Simulation summary

- PdAg2S (Cmcm), (001) surface, ending in half a plane of Pd over Ag2S: r2SCAN surface energy γ 0.84 J/m²
- monoclinic CuMg4O5(010) surface (C2/m), terminated by CuMg4O5 over CuMg4O5: r2SCAN surface energy γ 1.08 J/m²
- CaAuSb (P63/mmc), (0001) surface, ending in half a plane of Ca over AuSb: r2SCAN surface energy γ 0.71 J/m²
- hexagonal Sr2Zn2Sb2O(11-20) surface (P63/mmc), terminated by Sr2Zn2Sb2O over Sr2Zn2Sb2O: r2SCAN surface energy γ 0.68 J/m²
- RhIr5B4 (C2/m), (20-1) surface, ending in half a plane of Rh over IrB: r2SCAN surface energy γ 2.68 J/m²
- tetragonal BaZn2Al2(101) surface (I4/mmm), terminated by half a plane of Ba over Al: r2SCAN surface energy γ 0.96 J/m²
- tetragonal Hg4TeSeS2(101) surface (I-42m), terminated by half a plane of Te over Hg: r2SCAN+rVV10 surface energy γ 0.35 J/m²
- monoclinic LaEr3S6(30-1) surface (P21/m), terminated by 2 S over S: r2SCAN surface energy γ 0.67 J/m²
- hexagonal Ba3MgSb2O9(10-10) surface (P63/mmc), terminated by half a plane of Ba2Mg2 over O: r2SCAN surface energy γ 1.07 J/m²
- cubic Ti7MoN8(110) surface (Fm-3m), terminated by half a plane of Ti4N4 over Ti3MoN4: r2SCAN surface energy γ 2.71 J/m²
- HP-clinoenstatite MgSiO3(010) surface, terminated by MgO2 over MgSi2O2: r2SCAN surface energy γ 1.10 J/m²
- CuIrF6 (P-1), (10-1) surface, ending in half a plane of F over 2 F, CuIr, 2 F, 2 F, 2 F, CuIr, 2 F, 2 F, 2 F, CuIr, 2 F and 2 F: r2SCAN surface energy γ 0.33 J/m²